Computed values

1. YBiSe(100) surface (P4/nmm), film thickness 8.4 Å: r2SCAN meta-GGA ionization energy 4.71 eV
2. Y₃PdZn₃Ge₂ (P-62m): PET-OMat-S (machine-learned potential) volume 19.9 Å³/atom
3. ramsdellite TiO₂, point defect Mn_{Ti}, site fraction 1/16: r2SCAN+rVV10 substitution energy 3.98 eV
4. Sr₃Ag₈In₃ (C2/m), point defect V_{Ag} (q = 0) (6-fold site), supercell size: 28 atoms, reference: pure elements: r2SCAN meta-GGA formation energy 0.45 eV
5. Zr₂Nb₂C₃(11-20) surface (R-3m), film thickness 4.8 Å: MACE-MPA-0 (machine-learned potential) surface energy 2.53 J/m2
6. CaPtGa(11-20) surface (P-6m2), film thickness 6.4 Å: HISS work function 3.57 eV
7. Ta₄CuTe₄Se₄ (I-4m2), point defect Ru_{Ta}, site fraction 1/8: optPBE-vdW density of states within about 0.4 eV of the Fermi level 0.572 states/eV per atom
8. BiSb₃Te₆ (P2₁/m): GGA-PBEsol volume 33.2 Å³/atom
9. CaAl₄ (Fmmm): HSE06 hybrid DFT calculated band gap 0.00 eV
10. Ru₂Co₃NiAl₆ (Pmmm), point defect Ni_{Ru} (q = 0), 24-atom supercell: HSE06 hybrid DFT density of states within about 0.4 eV of the Fermi level 0.223 states/eV per atom
11. Ag₉Cu (Pmmm): r2SCAN+SOC density of states within about 0.4 eV of the Fermi level 0.252 states/eV per atom
12. Ti₂Ru₃Al(101) surface (P4/mmm), film thickness 8.6 Å: N12 surface energy 3.02 J/m2
13. BaBi₂O₄ (C2/m), ultrathin sheet, 2-layer: rVV10 ionization energy 4.81 eV
14. HfSnS₂Te₂ (P-3m1), point defect Sn_{Te} (q = 0), 24-atom supercell: HSE06+D3(BJ) density of states within about 0.4 eV of the Fermi level 0.392 states/eV per atom
15. CoNi5Cu4 (P4/mmm), (110) surface, 7.0 Å film: r2SCAN meta-GGA work function 4.76 eV
16. Tl₂CuNiF₆ (P4/mmm), point defect Pb_{Tl}, site fraction 1/6: DFT-LDA (remark: not the ground state) density of states within about 0.4 eV of the Fermi level 0.422 states/eV per atom, spin polarisation near the Fermi level -31.38 %, net spin moment of the cell 4.574 μB, largest spin moment on one atom 1.551 μB